Crystal & Symmetry & Theory & Remark & Result \\
\hline
Ba5Sb3H & I4/mcm & r²SCAN+rVV10 & - & mean Bader basin volume (Ba) 31.2 Å³; mean Bader basin volume (Sb) 56.4 Å³; mean Bader basin volume (H) 14.2 Å³ \\
La-Au-In compound La3Au2In4 & C2/m & r²SCAN & - & electrons per atom (filled shells, In 5s) 1.1; band centre from the Fermi level (filled shells, In 5s) -5.99 eV; electrons per atom (filled shells, In 5p) 2.2; band centre from the Fermi level (filled shells, In 5p) -2.43 eV \\
Nb-W-Co compound NbWCo & Fddd & r²SCAN & - & field gradient Vzz (Co) -1.81 ×10²¹ V/m²; field gradient's asymmetry (Co) 0.36; quadrupole coupling size (Co) 18.4 MHz; highest NQR line (Co) 3.89 MHz \\
sodium lithium hydride NaLiH2 & R-3m & r²SCAN & - & quadrupole coupling size (Li) 0.074 MHz; highest NQR line (Li) 0.037 MHz; field gradient Vzz (H) 0.00 ×10²¹ V/m² \\
RbH2PO4·H2O & P2_1/c & r²SCAN & - & volume 11.6 Å³/atom \\
Au8In2Ge & Immm & r²SCAN & - & volume 19.1 Å³/atom \\
Hf-Co-Au compound Hf3Co8Au & P3m1 & r²SCAN & - & mean Bader basin volume (Hf) 13.2 Å³; mean Bader basin volume (Co) 12.8 Å³; mean Bader basin volume (Au) 19.5 Å³ \\
calcium nickel germanide Ca3Ni2Ge2 & Pbcm & r²SCAN & - & formation energy -0.57 eV/atom \\
Mg5Sn2Ge2 & Cmce & r²SCAN & - & colour CIELAB (L*) 84; colour CIELAB (a*) 1; colour CIELAB (b*) 0.00; colour CIELAB (C*) 1 \\
zirconium tin sulfide Zr3Sn2S8 & C2/m & r²SCAN+rVV10 & - & electrons per atom (filled shells, Zr 4d) 2.6; electrons per atom (filled shells, Sn 5s) 1.9; band centre from the valence band top (filled shells, Sn 5s) -5.44 eV; electrons per atom (filled shells, Sn 5p) 1.5; electrons per atom (filled shells, S 3p) 4.6; band centre from the valence band top (filled shells, S 3p) -2.99 eV \\
Rh-Ir compound RhIr2 & Immm & r²SCAN & - & permittivity at 633 nm (ε1) -28; permittivity at 633 nm (ε2) 40 \\
Ba-Sr-Au-In compound BaSrAuIn & Amm2 & r²SCAN & metallic, and in good metals electrons carry most of the heat & bulk over shear modulus 2.45; longitudinal sound speed 2.50 km/s; transverse sound speed 1.29 km/s; mean sound speed 1.44 km/s; Debye temperature 130 K; minimum lattice thermal conductivity 0.26 W/(m K) \\
Y-Mg-In-Sn compound YMgInSn & Pmmm & r²SCAN & - & unscreened plasma energy of free electrons 5.83 eV; least unscreened plasma energy over polarisations 5.65 eV; lowest plasmon 12.90 eV; plasmonic quality −ε1/ε2 at 633 nm 0.49; sunlight absorbed by an opaque piece 34 %; daylight through a 10 nm film 21 % \\
calcium gold zinc silicide Ca2Au4ZnSi3 & P-4m2 & r²SCAN & - & resistivity times mean free path along worst axis 17.0 ×10⁻¹⁶ Ω m² \\
hafnium copper silicide HfCu2Si2 & I4/mmm & r²SCAN & - & nearest neighbours (Si–Si) 2.26 Å; nearest neighbours (Cu–Si) 2.33 Å; nearest neighbours (Hf–Si) 2.86 Å \\
SrRhAl6 & P4/mmm & r²SCAN & - & mean Bader charge (Sr) 1.29 e; mean Bader charge (Rh) -3.82 e; mean Bader charge (Al) 0.42 e \\